Calculated properties

r²SCAN run on Ir2GaAl in Fm-3m finished: computed band gap = 0.00 eV
HSE06 run on Li6Pt2O7 in P-1 finished: computed band gap = 2.96 eV
HSE06 run on U(PO4)F2 in Pmmn finished: computed band gap = 4.13 eV
HSE06 run on FeZr(PO4)3 in Pna2_1 finished: computed band gap = 0.81 eV
HSE06 run on CoSc6Br10 in P-1 finished: computed band gap = 0.97 eV
HSE06 run on Ba3Eu2MoO9 in C2/m finished: computed band gap = 2.87 eV
HSE06 run on Ca2LuWO6 in C2/m finished: computed band gap = 1.45 eV
HSE06 run on Cs3NaU2Te6 in C2/m finished: computed band gap = 1.93 eV
HSE06 run on CaSnI4 in C2/m finished: computed band gap = 2.80 eV
r2SCAN+rVV10 run on PdF5 in C2/c finished: computed band gap = 0.18 eV
HSE06 run on Bi2ScGaO6 in P2_1/c finished: computed band gap = 3.93 eV
r²SCAN run on CaMgPt2Ga in I-4m2 finished: computed band gap = 0.00 eV
HSE06 run on CsNa2Cd2F7 in I4/mmm finished: computed band gap = 5.51 eV
HSE06 run on Tl4CdV5O15Cl in P4 finished: computed band gap = 2.90 eV
HSE06 run on LaCrO4Br in C2/m finished: computed band gap = 1.84 eV
HSE06 run on NiPd5 in Cmmm finished: computed band gap = 0.00 eV
r2SCAN+U+rVV10 run on CsTl2MnI8 in P2/m finished: computed band gap = 0.00 eV
r2SCAN+rVV10 run on In(SH)Se in Cmc2_1 finished: computed band gap = 1.77 eV
r2SCAN+rVV10 run on SrScBi2 in R-3m finished: computed band gap = 0.00 eV
r²SCAN run on K3Pu(PO4)2 in P21/m finished: computed band gap = 0.94 eV
r²SCAN run on Au2InSn3 in Ibam finished: computed band gap = 0.00 eV
r2SCAN+rVV10 run on AcPSe in I4mm finished: computed band gap = 0.15 eV
r2SCAN+U run on Na2MnIn2O6 in C2/m finished: computed band gap = 2.56 eV
HSE06 run on C6H6CuN2O4 in C2/c finished: computed band gap = 3.72 eV
HSE06 run on Rb3Sr2UTe6 in C2/m finished: computed band gap = 1.52 eV
HSE06 run on C9H10NO9Tb in P-1 (remark: 4f levels left out) finished: computed band gap = 3.75 eV
HSE06 run on SmBiW2O9 in Pnma (remark: 4f levels left out) finished: computed band gap = 4.40 eV
HSE06 run on Rb3Ag2HgBr9 in P-3m1 finished: computed band gap = 0.00 eV
HSE06 run on 1T-VSe2 in P-3m1 finished: computed band gap = 0.00 eV
HSE06 run on LiAcOS in P4/nmm finished: computed band gap = 4.19 eV
r²SCAN run on Sr2PaNpO8 in P2/m finished: computed band gap = 1.23 eV
HSE06 run on Zr4SnS8 in R-3m finished: computed band gap = 0.00 eV